* Hf2CN4 [#164], +1% strain applied along the [0001] axis: GGA-PBEsol energy relative to the unstrained structure 0.958 meV per atom, axial stress under uniaxial loading (tensile positive) 2.700 GPa
* InAl2N3 [#44], biaxially strained by +1% in the (010) plane: r²SCAN energy relative to the unstrained structure 2.697 meV per atom, ⟨σ_∥⟩ (tension positive) 3.815 GPa
* La2Pd2O5 [#84], strained +1.5% in shear between [001] and [110]: CHGNet 0.3.0 (machine-learned potential) energy relative to the unstrained structure 0.115 meV per atom, shearing stress 0.198 GPa
* Mg4ZnO5 [#87], biaxially strained by +1% in the (100) plane: PET-MAD-S 1.6 (machine-learned potential) energy relative to the unstrained structure 1.892 meV per atom, ⟨σ_∥⟩ (tension positive) 3.187 GPa
* CsBrF2 [#58], biaxially strained by +1% in the (010) plane: GGA-PBEsol energy relative to the unstrained structure 0.260 meV per atom, ⟨σ_∥⟩ (tension positive) 0.152 GPa
* rhombohedral Bi2Te3 [R-3m], -2.4% uniaxial strain along [1-100]: r2SCAN+D3(BJ) energy relative to the unstrained structure 3.236 meV per atom, axial stress under uniaxial loading (tensile positive) -1.210 GPa
* antimonselite (antimony selenide), biaxially strained by -3% in the (100) plane: rVV10 energy relative to the unstrained structure 10.81 meV per atom, ⟨σ_∥⟩ (tension positive) -2.000 GPa
* HgBe3S3Se [#160], +1% strain applied along the [11-20] axis: GGA-PBEsol energy relative to the unstrained structure 0.532 meV per atom, axial stress under uniaxial loading (tensile positive) 0.983 GPa
* Zn3SSeTe [#8], strained +3.38% in shear between [001] and [010]: CHGNet 0.3.0 (machine-learned potential) energy relative to the unstrained structure 1.483 meV per atom, shearing stress 0.501 GPa
* gallium nitride, strained +2.25% in shear between [1-100] and [11-20]: GGA-PBEsol energy relative to the unstrained structure 1.951 meV per atom, shearing stress 2.457 GPa
* Ba4P2O [Cmce], +0.5% biaxial strain in the (001) plane: optB88-vdW energy relative to the unstrained structure 0.305 meV per atom, ⟨σ_∥⟩ (tension positive) 0.296 GPa
* InAl2P2As [#156], biaxially strained by +4.5% in the (10-10) plane: PET-MAD-S 1.6 (machine-learned potential) energy relative to the unstrained structure 38.73 meV per atom, ⟨σ_∥⟩ (tension positive) 5.769 GPa
* iron chromium sulfide [#12], (001) plane strained biaxially by -2.4%, remaining dimensions unchanged: HSE energy relative to the unstrained structure 12.38 meV per atom, ⟨σ_∥⟩ (tension positive) -6.748 GPa
* silicon ditelluride [#72], (001) plane strained biaxially by +1.5%, remaining dimensions unchanged: vdW-DF3-opt1 energy relative to the unstrained structure 1.217 meV per atom, ⟨σ_∥⟩ (tension positive) 0.379 GPa
* NaAlSe2 [#15], biaxially strained by +1.6% in the (001) plane: GGA-PBEsol energy relative to the unstrained structure 0.934 meV per atom, ⟨σ_∥⟩ (tension positive) 0.486 GPa
* SrCaCdAsSb [Cmc21], +2% uniaxial strain along [100], other dimensions held: MACE-MPA-0 (machine-learned potential) energy relative to the unstrained structure 2.844 meV per atom, axial stress under uniaxial loading (tensile positive) 1.502 GPa
* NaZnSeH [#166], biaxially strained by -0.75% in the (11-20) plane: PET-OMAD-S (machine-learned potential) energy relative to the unstrained structure 0.395 meV per atom, ⟨σ_∥⟩ (tension positive) -0.476 GPa
* Cd3Zn2Se2Te3 [#44], biaxially strained by +2% in the (010) plane: GGA-PBEsol energy relative to the unstrained structure 5.769 meV per atom, ⟨σ_∥⟩ (tension positive) 1.581 GPa
* BSi2As [#122], biaxially strained by +1.5% in the (001) plane: GGA-PBEsol energy relative to the unstrained structure 4.546 meV per atom, ⟨σ_∥⟩ (tension positive) 3.043 GPa
* Al2PAs [#115], -1.2% strain applied along the [001] axis: PET-MAD-S 1.6 (machine-learned potential) energy relative to the unstrained structure 0.708 meV per atom, axial stress under uniaxial loading (tensile positive) -0.884 GPa
* MgLa2SnO6 [R-3], +0.8% uniaxial strain along [0001]: GGA-PBEsol energy relative to the unstrained structure 0.504 meV per atom, axial stress under uniaxial loading (tensile positive) 1.575 GPa
* Cs2GeP2 [#72], biaxially strained by -2.4% in the (100) plane: PET-MAD-S 1.6 (machine-learned potential) energy relative to the unstrained structure 6.993 meV per atom, ⟨σ_∥⟩ (tension positive) -1.410 GPa
* hexagonal diamond silicon [#194], biaxially strained by +0.75% in the (0001) plane: GGA-PBEsol energy relative to the unstrained structure 1.508 meV per atom, ⟨σ_∥⟩ (tension positive) 1.652 GPa
* Ge5Si3 [#6], biaxially strained by +1.2% in the (001) plane: MACE-MPA-0 (machine-learned potential) energy relative to the unstrained structure 3.213 meV per atom, ⟨σ_∥⟩ (tension positive) 1.899 GPa
* In4AsPSb2 [#8], strained +2.4% in shear between [010] and [100]: r²SCAN energy relative to the unstrained structure 1.130 meV per atom, shearing stress 0.486 GPa
* RbLi2SbBr6 [#148], (0001) plane strained biaxially by +1.6%, remaining dimensions unchanged: MS2 energy relative to the unstrained structure 1.901 meV per atom, ⟨σ_∥⟩ (tension positive) 0.566 GPa
* chalcopyrite zinc tin phosphide [#122], biaxially strained by +2.4% in the (100) plane: GGA-PBEsol energy relative to the unstrained structure 8.252 meV per atom, ⟨σ_∥⟩ (tension positive) 2.408 GPa
* KCuCl2 [#122], biaxially strained by +1.5% in the (001) plane: GGA-PBEsol energy relative to the unstrained structure 1.629 meV per atom, ⟨σ_∥⟩ (tension positive) 0.742 GPa
* L21 NbFe2Al, biaxially strained by -2% in the (110) plane: SevenNet-l3i5 (machine-learned potential) energy relative to the unstrained structure 11.41 meV per atom, ⟨σ_∥⟩ (tension positive) -7.347 GPa
* Cd2Sn2AsSb3 [#5], +1.5% strain applied along the [100] axis: r²SCAN energy relative to the unstrained structure 1.096 meV per atom, axial stress under uniaxial loading (tensile positive) 0.683 GPa
* indium nitride, -2.4% strain applied along the [11-20] axis: r²SCAN energy relative to the unstrained structure 4.556 meV per atom, axial stress under uniaxial loading (tensile positive) -3.900 GPa
* AgAlSe2 [P3m1], +0.75% uniaxial strain along [1-100]: PBEsol+D3(BJ) energy relative to the unstrained structure 0.293 meV per atom, axial stress under uniaxial loading (tensile positive) 0.650 GPa